Computed values

| formula | space group | system | functional | remark | result | experiment |
|---|---|---|---|---|---|---|
| PtAuAg2 | R3m | - | PBEsol | - | heat of formation -0.02 eV atom⁻¹ | - |
| La2VWN4 | Pmmm | 3/3 SL | HSE06 | - | V/N 13.8 Å^3/atom | - |
| MgZr2In | P4/mmm | - | PET-OMAD-S (machine-learned potential) | - | heat of formation -0.22 eV atom⁻¹ | - |
| Nb2RuPt3 | R-3m | - | PET-OMat-S (machine-learned potential) | - | single-crystal elastic constant C44 102.3 GPa; max. Γ phonon freq. (computed cell) 305.0 cm-1; Voigt-Reuss-Hill Poisson ratio ν_VRH 0.295; longitudinal wave speed cL in a polycrystal 5.096 km s⁻¹; aggregate shear-wave velocity VS 2.748 km s⁻¹; elastic Debye temperature θD 358.4 K | - |
| AgAuCu4 | C2/m | 2 + 2 superlattice | MACE-MPA-0 (machine-learned potential) | - | V/N 14.1 Å^3/atom | - |
| Ga2AlBP3Sb | P3m1 | 2/2 SL | revTPSS | - | computed energy band gap 0.00 eV | - |
| 2H-germanium carbide | - | - | HSE06 | - | V/N 11.8 Å^3/atom | - |
| CrFePt2 | Pmm2 | - | PBEsol | not the ground state; doubtful | computed energy band gap 0.00 eV | - |
| Zr4Mn | I4/m | - | PBEsol | - | heat of formation -0.04 eV atom⁻¹ | - |
| Na2SrCaSb2 | P-4m2 | 3/3 SL | PBEsol | - | heat of formation -0.76 eV atom⁻¹ | - |
| KHSO3 | P-1 | - | r2SCAN | - | average electron effective mass 1.51 mₑ | - |
| Fe3CoPd2 | P2/m | - | PET-OMat-S (machine-learned potential) | - | G_Hill 65.42 GPa; Hill-averaged Young's modulus 172.8 GPa; Voigt-Reuss-Hill Poisson ratio ν_VRH 0.321; longitudinal wave speed cL in a polycrystal 5.164 km s⁻¹; aggregate shear-wave velocity VS 2.654 km s⁻¹; elastic Debye temperature θD 375.5 K | - |
| SnPbSb2O4ICl | Cm | 2 + 2 superlattice | PBEsol | - | mean high-frequency relative permittivity 6.899; direction-averaged n(0) 2.627 | - |
| SrCaNi2Sn2Ge4 | Aem2 | 2/2 SL | PBEsol | - | heat of formation -0.46 eV atom⁻¹ | - |
| NiTi | P21/m | - | PET-OMat-S (machine-learned potential) | - | heat of formation -0.40 eV atom⁻¹ | NiTi (phase not stated): formation enthalpy -67.8 kJ/mol (298 K) |
| BaCuSb | P63/mmc | - | PET-OMat-S (machine-learned potential) | - | incompressibility 45 GPa | - |
| Mg5Y | Cmmm | - | vdW-DF2 | - | DOS near EF (about ±0.4 eV) 0.629 states/eV per atom | - |
| CeAuGe | P63mc | - | TM | doubtful: it includes the strain energy of another functional's geometry | heat of formation -0.76 eV atom⁻¹ | - |
| β-cristobalite silica | I-42d | - | r2SCANh | - | computed energy band gap 7.30 eV | SiO2 (amorphous, fused silica): band gap 9.0 eV (298 K) |
| Cu3FeSe2S2 | Cmm2 | 1/1 SL | r2SCAN | - | DOS near EF (about ±0.4 eV) 0.458 states/eV per atom; electron spin polarization in an energy window around EF 69.53 %; G_Hill 20.61 GPa; Hill-averaged Young's modulus 52.64 GPa; max. Γ phonon freq. (computed cell) 347.6 cm-1; largest atomic spin magnetic moment 3.031 Bohr magnetons | - |
| TaRuCoPt | Pmmm | - | r2SCAN | - | theoretical density 15.93 g/cc; mean distance to the closest neighbouring atom 2.658 Å; a-axis lattice constant 3.747 Å; lattice parameter b 3.771 Å; c lattice constant 3.953 Å; average distance d_avg from Ta to the 12 nearest atoms 2.705 Å | - |
| Ta3Ti3Ge2 | R-3 | 2/2 SL | PBEsol | - | heat of formation -0.33 eV atom⁻¹ | - |
| TaNbCSe2 | - | sheet, two layers, turned 180°, Se over C | rev-vdW-DF2 | doubtful | work function 5.21 eV | - |
| MgYAu2Zn2 | P-3m1 | - | PBEsol | - | heat of formation -0.57 eV atom⁻¹ | - |
| Mo4AlRuN2 | P-6m2 | 1 + 1 superlattice | PET-MAD-S 1.6 (machine-learned potential) | - | single-crystal elastic constant C44 83.79 GPa; Voigt-Reuss-Hill Poisson ratio ν_VRH 0.294; longitudinal wave speed cL in a polycrystal 6.555 km s⁻¹; aggregate shear-wave velocity VS 3.540 km s⁻¹; elastic Debye temperature θD 507.1 K | - |
| Ni2AsSe2 | - | sheet, two layers, turned 180°, Se over As | r2SCAN | - | work function 5.36 eV | - |
| Zr8Rh2FeNi | P422 | 1 + 1 superlattice | LDA | doubtful: it includes the strain energy of another functional's geometry | heat of formation -0.40 eV atom⁻¹ | - |
| Ba4SeSTe2 | Pmm2 | - | PBEsol | - | heat of formation -1.91 eV atom⁻¹ | - |
| TaNbMn2Fe2 | Pmma | 2/2 SL | PET-OMat-S (machine-learned potential) | - | G_Hill 70.71 GPa; Hill-averaged Young's modulus 187.8 GPa; Voigt-Reuss-Hill Poisson ratio ν_VRH 0.328; longitudinal wave speed cL in a polycrystal 5.121 km s⁻¹; aggregate shear-wave velocity VS 2.590 km s⁻¹; elastic Debye temperature θD 367.6 K | - |
| NbCrN | P4/nmm | - | vdW-DF-cx | - | DOS near EF (about ±0.4 eV) 0.384 states/eV per atom | - |
| Sn3Pb3S2Te4 | Pm | - | HSE06 | - | a-axis lattice constant 7.668 Å; lattice parameter b 4.414 Å; c lattice constant 11.05 Å; theoretical density 6.889 g/cc; mean distance to the closest neighbouring atom 2.907 Å; β (conventional cell) 90.40 deg | - |
| w-aluminum nitride | - | - | DD-RSH-CAM | - | computed energy band gap 6.41 eV | band gap 6.2 eV (adamantine, 300 K) |